Calculated properties

At the LDA level, MgSn2ZnO4 in P4/nmm (remark: doubtful: it includes the strain energy of another functional's geometry) shows a formation energy from the elements of -1.83 eV/atom.

According to PBEsol, monoclinic NiRuSi₂ in P2₁ has a formation energy from the elements of -0.69 eV/atom.

At the SevenNet-l3i5 (machine-learned potential) level, rhombohedral NiRuW₄ in R3̄m (remark: doubtful: it relaxed to a cell whose proportions differ from the given one's by over 8%) shows a formation energy from the elements of 0.71 eV/atom.

At the PBE level, monoclinic ZrHfCN in Pm (remark: doubtful: it includes the strain energy of another functional's geometry) shows a formation energy from the elements of -1.50 eV/atom.

According to PBEsol, tetragonal Zn₄MgSe₂Te₃ in I4̄m2 has a formation energy from the elements of -0.59 eV/atom.

According to MACE-MPA-0 (machine-learned potential), monoclinic Sn₃GeO₄ in Cm (remark: doubtful: it includes the strain energy of another functional's geometry) has a formation energy from the elements of -1.24 eV/atom.

At the PBE+D3(BJ) level, monoclinic SnCdO₃ in Cm shows a formation energy from the elements of -1.23 eV/atom.

According to AM05, VO2(B) in C2/m (remark: doubtful: it includes the strain energy of another functional's geometry) has a formation energy from the elements of -2.36 eV/atom. In experiments on V2O4 (P21/c), the formation enthalpy is -342 kcal/mol (298 K).

At the PBE level, CrMnV2O8 in C2/m shows a formation energy from the elements of -2.20 eV/atom.

At the PW91 level, In4AlAs5 in I-4 shows a formation energy from the elements of -0.32 eV/atom.

According to PBE, CuSe in Fm-3m has a formation energy from the elements of -0.06 eV/atom. In the lab, CuSe (P63/mmc) shows a formation enthalpy of -39.5 kJ/mol (298 K).

At the PET-OMat-S (machine-learned potential) level, tetragonal Zn₅S₃Se₂ in I4̄m2 shows a formation energy from the elements of -0.77 eV/atom.

According to r²SCAN+rVV10, Al6P3AsSb2 in Pm (remark: doubtful: it includes the strain energy of another functional's geometry) has a formation energy from the elements of -0.48 eV/atom.

According to MS2, orthorhombic TiZrSi₄ in Amm2 (remark: doubtful: it includes the strain energy of another functional's geometry) has a formation energy from the elements of -0.48 eV/atom.

At the SevenNet-0 (machine-learned potential) level, rhombohedral Tl₄AsF in R3̄m shows a formation energy from the elements of -0.51 eV/atom.

According to SCAN, rhombohedral Sc₄Y₃N₇ in R3̄m (R-3m order with 14% unlike pairs) (remark: doubtful: it includes the strain energy of another functional's geometry) has a formation energy from the elements of -2.09 eV/atom.

According to PET-OMat-S (machine-learned potential), Au3Cu3Sn2 in Pm has a formation energy from the elements of -0.04 eV/atom.

According to SevenNet-0 (machine-learned potential), monoclinic Ga₅InAs₃Sb₃ in Cm has a formation energy from the elements of -0.21 eV/atom.

According to PBE, hexagonal Ni₂TeSe in P6̄m2 has a formation energy from the elements of -0.19 eV/atom.

At the AM05 level, monoclinic WTiN in Cm shows a formation energy from the elements of -1.06 eV/atom.

According to PET-OMat-S (machine-learned potential), Co2Pt2SnSb in R3m has a formation energy from the elements of -0.03 eV/atom.

According to SevenNet-l3i5 (machine-learned potential), rhombohedral Ni₆CoFe in R3̄m has a formation energy from the elements of 0.05 eV/atom.

According to PBEsol, tetragonal AlMnY in P4/nmm has a formation energy from the elements of -0.16 eV/atom.

According to MACE-MPA-0 (machine-learned potential), monoclinic Au₅In₃Se₄ in C2/m has a formation energy from the elements of -0.06 eV/atom.

According to PBEsol, orthorhombic CuThNaS₃ in Cmcm has a formation energy from the elements of -1.42 eV/atom.

According to optB88-vdW, monoclinic ZrHfCl₈ in P2 has a formation energy from the elements of -2.20 eV/atom.

According to MACE-MPA-0 (machine-learned potential), tetragonal Mn₂RbAsSe in I4̄m2 (remark: not the ground state) has a formation energy from the elements of -0.22 eV/atom.

At the PBEsol level, tetragonal Pb₂CaBaO₆ in P4/mmm shows a formation energy from the elements of -1.65 eV/atom.

At the PET-MAD-S 1.6 (machine-learned potential) level, tetragonal Ga₂InPAs₂ in I4̄m2 shows a formation energy from the elements of -0.41 eV/atom.

According to SCAN, tetragonal BiTaK₂O₆ in P4/mmm (remark: doubtful: it includes the strain energy of another functional's geometry) has a formation energy from the elements of -2.04 eV/atom.

According to SevenNet-l3i5 (machine-learned potential), SnGe in F222 has a formation energy from the elements of 0.16 eV/atom.

At the MACE-MPA-0 (machine-learned potential) level, tetragonal NbSnSr₂O₆ in P4/mmm shows a formation energy from the elements of -2.61 eV/atom.